First-principles data

| crystal | symmetry | system | method | remark | work function φ [eV] |
|---|---|---|---|---|---|
| Ga$_2$MgCa | Fm-3m, no. 225 | (110) surface, 7.3 Å film | r²SCAN | - | 3.7 |
| CsSnBi | P63mc | (10-10) surface, 15.8 Å film | GGA-PBEsol | - | 3.0 |
| GaIn$_2$La$_3$ | P-3m1, no. 164 | (10-10) surface, 14.1 Å film | HSE | - | 3.1 |
| SnPd$_2$Ca | - | (001)-oriented slab, about 11 Å thick (on the ordered crystal's own axes), with Mg for the outermost Ca | HSE12 | doubtful | 4.0 |
| Sn$_3$Cu$_2$ | - | (0001)-oriented slab, about 8 Å thick, with Ni for the outermost Cu | GGA-PBEsol | - | 4.1 |
| MgTi2Mo | - | (110) film, about 9 Å thick (on the ordered crystal's own axes) | GGA-PBEsol | - | 4.3 |
| La2Au | Pnma | (001) surface, 14.1 Å film | r²SCAN+SOC | - | 2.5 |
| MgYAu2 | P4/mmm | (110) surface, 9.6 Å film | r²SCAN | - | 3.5 |
| Cr$_2$Se$_2$ClI | Pmm2, no. 25 | free-standing 2D crystal, 2 layers | rVV10 | doubtful | 6.2 |
| BaRu2O8 | C2/m | (110) surface, 4.7 Å film | r²SCAN | - | 5.9 |
| IrTiSc | P-62m, no. 189 | (10-10) surface, 15.0 Å film | GGA-PBEsol | - | 3.4 |
| SnIn$_2$PdPt$_2$Y$_3$ | Amm2, no. 38 | (010) surface, 6.6 Å film | optB88-vdW | - | 3.1 |
| Sc3Rh4Zn | R-3m | (10-10) surface, 6.4 Å film | HSE | - | 3.7 |
| AuPt$_5$V$_4$ | P4/mmm, no. 123 | (110) surface, 5.7 Å film | GGA-PBEsol | - | 5.0 |
| Ni$_3$Te$_2$Se$_4$ | C2/m, no. 12 | (110) surface, 10.8 Å film | r²SCAN+rVV10 | - | 5.3 |
| Zn$_2$PtZr | F-43m, no. 216 | (110) surface, 8.9 Å film | LDA | - | 4.0 |
| TiMnFeAl | F-43m | (110) surface, 6.2 Å film | r²SCAN | doubtful | 4.6 |
| AgMo$_6$ | Fmmm, no. 69 | (001) surface, 15.8 Å film | r²SCAN | - | 4.6 |
| Ni$_2$ScLaSi$_2$ | - | (11-20)-oriented slab, about 8 Å thick (on the ordered crystal's own axes), with Y for the outermost La | HSE | - | 4.2 |
| Ni$_3$Rh$_2$ | Immm, no. 71 | (001) surface, 19.2 Å film | r²SCAN | - | 4.6 |
| Y4Al2O | I4/mmm | (100) surface, 11.4 Å film | r²SCAN+rVV10 | - | 3.1 |
| Co$_2$Y$_3$ | - | (0001)-oriented slab, about 12 Å thick, with La for the outermost Y | vdW-DF-cx+U+SOC | - | 2.4 |
| CrMnAl2 | P4mm | (110) surface, 8.2 Å film | HSEsol | - | 4.8 |
| Ni$_3$Mn | R-3m, no. 166 | (0001) surface, 16.2 Å film | r²SCAN | - | 4.6 |